YScZnGa(1 1 1) surface [F-43m], terminated by half a layer of Zn over Y and, on the other side, terminated by half a layer of Zn over Sc / r²SCAN / averaged surface energy E$_{surf}$: 1.34 J m⁻² / tensile surface stress averaged over both faces and all in-plane directions: 1.5 N/m
Na$_2$LiGaAs$_2$(0 1 0) surface [Cmce], terminated by Na over As, from the bulk band edges / r²SCAN / E$_{vac}$ − E$_{VBM}$: 2.8 eV
MgAl2O4 spinel [Fd-3m], N on O's site / r2SCAN with HSE06 band edges / ZPL energy for electron capture by the 0 charge state: 4.28 eV / E$_{rel}$ (e⁻ capture at q = 0): 1.32 eV / ⟨ħω⟩ (e⁻ capture, initial q = 0): 79 meV / Huang–Rhys factor (lower bound) for electron capture in the 0 charge state: 16.6 / configuration-coordinate crossing-point barrier for electron capture by the 0 charge state: 1.65 eV / emission maximum assuming radiative electron capture by a center of charge 0: 2.96 eV
Ca$_2$GeO$_4$ [Pnma], Ge self-interstitial / r2SCAN with HSE06 band edges (remark: further charges may be stable) / ZPL energy for hole capture by the +1 charge state: 3.35 eV / Franck–Condon shift for hole capture at charge +1: 1.35 eV / luminescence band maximum for radiative capture of a hole by the defect with charge +1: 2.00 eV / spectral width of the emission at T = 300 K (h⁺ capture, initial q = +1): 0.72 eV